tetragonal TlS [I4/mcm], electrons / HSE06+SOC / maximum PF/τ at room temperature: 13 ×10¹⁰ W/(m K² s) / maximum PF/τ at 600 K: 41 ×10¹⁰ W/(m K² s) / maximum PF/τ at 900 K: 66 ×10¹⁰ W/(m K² s)